{"formula": "non-crystalline Si3N4 functionalized with NH2 at 4.3 groups/nm² and NH at 4.3 groups/nm²", "case": "N atom (in C6H18HfN3; bonded to 2 C and Hf; N-C 1.45 Å, N-Hf 2.02 Å) of the adsorbed product of the step N-H* + Hf(NMe2)4 → N-Hf(NMe2)3* + HNMe2, adsorbed at a surface density of 0.86 × 10¹⁴ per cm²", "xc": "PBEsol ΔSCF on r2SCAN+rVV10 geometries", "remark": "its lab check passed, but had no case like this; one small patch, and a learned potential made the glass; the surface is metastable, as it has a lower form; the product may have lower forms", "EB(N 1s) (adsorbate-free surface E_vac = 0, calibrated to one experimental line) [eV]": 402.37, "N 1s relative binding energy (substrate line set to zero) [eV]": 1.20}
{"formula": "α-cristobalite SiO2 (101) with silanol number αOH = 4.9 nm⁻² (single silanols)", "case": "N atom (in C4H12NO3Si; bonded to 2 C and Si; accepting an H bond from O) of the adsorbed product of the step O-SiMe2(NMe2)* + O3 → O-SiMe2(NMeCH2-OOOH)* (earlier: SiMe2(NMe2)2 binds at O-H and loses NMe2 as HNMe2), adsorbed at a surface density of 0.61 × 10¹⁴ per cm²", "xc": "r2SCAN ΔSCF on r2SCAN+rVV10 geometries", "remark": "its lab check passed, but had no case like this; the product may have lower forms", "EB(N 1s) (adsorbate-free surface E_vac = 0, calibrated to one experimental line) [eV]": 404.74}
{"formula": "NH2/NH3-terminated AlN(0001) (3:1, one adsorbate on each top Al atom)", "case": "surface N atom (bonded to 4 Al; 2.5 Å below the surface's top heavy atom; one of 12 alike)", "xc": "PBEsol ΔSCF on r2SCAN+rVV10 geometries", "remark": "its lab check passed, but had no case like this; the slab has an unscreened polarization field", "N 1s photoelectron peak position on a vacuum-referenced binding-energy scale calibrated with one experimental line [eV]": 400.65}